formula & space group & method & volume [Å³/atom] \\
\hline
LiHTe & Pmc2₁ & DFT-PBEsol & 22.3 \\